[r2SCAN+U] BaCl6Ni2 [P-1]: theoretical density = 3.32 g cm⁻³, energy relative to competing phases = 28 meV atom⁻¹
[r2SCAN meta-GGA] BaAg4O3 [I-4]: theoretical density = 6.47 g cm⁻³, energy relative to competing phases = 72 meV atom⁻¹, cohesive energy E_c = 3.56 eV per atom